Simulation summary

glassy Al0.69Ba0.17Hf0.14O1.485 by r²SCAN (remark: a learned potential made the glass) → static dielectric constant 10.3
glassy Se85Si15 by HSE06 (remark: a learned potential made the glass) → calculated gap without tail states 2.47 eV
amorphous Ge47As15Te29S9 by r2SCAN with HSE06's shift (remark: a learned potential made the glass; this method failed a lab check: Tauc gap, between like materials) → calculated Tauc gap 0.427 eV
glassy Ge32Se10Te58 by r²SCAN (remark: a learned potential made the glass) → static dielectric constant 24.8
glassy In0.78Al0.13Si0.09O1.545 by r2SCAN+rVV10 (remark: a learned potential made the glass) → density 6.061 g/cm³, Young's modulus 106 GPa, mean coordination of the cations 5.30, mean bond length 2.078 Å, formation energy -2.08 eV/atom
amorphous Si70Zr16Mg14 oxynitride with 69% N by r²SCAN (remark: a learned potential made the glass) → static dielectric constant 9.96
amorphous Al53Hf47 oxynitride with 42% N by r2SCAN+rVV10 (remark: a learned potential made the glass) → density 6.899 g/cm³, Young's modulus 172 GPa, mean coordination of the cations 5.06, mean bond length 2.005 Å, formation energy -2.59 eV/atom
glassy ZrYOxNy (Zr:Y = 88:12, O:N = 77:23) by r2SCAN+rVV10 (remark: a learned potential made the glass) → density 5.483 g/cm³, Young's modulus 138 GPa, mean coordination of the cations 6.16, mean bond length 2.163 Å, formation energy -3.19 eV/atom